We ran r²SCAN on a Ga atom (bonded to 4 O; 1.91 Å from the defect) at an O vacancy (charge +2; the missing O was bonded to 2 In and 1 Ga; nearest metals Ga at 1.9 Å, In at 2.4 Å, In at 2.6 Å, Ga at 3.5 Å and Ga at 3.5 Å) in amorphous phase of InGaZnO4 (270 K/ps quench) (remark: such values missed their lab check; a learned potential made the glass) and found that its ⁷¹Ga QCC (C_Q) is 35.9 MHz and its ηQ is 0.31.